First-principles data

crystal; space group; method; magnetization M [Bohr magnetons per atom]
L10 MnGa; P4/mmm; r²SCAN; 0.0
PbBeCrF6; P1; r2SCAN+U; 0.0